1. monolayer of SnTe isostructural with SnS, at +2% strain along the armchair axis with the other axis held, uniform polarization reversal at fixed lattice: HSE06 on r2SCAN+rVV10 geometries (remark: not checked against measurements; not at this method's own saddle) polarisation switching barrier 31.81 meV per 4-atom cell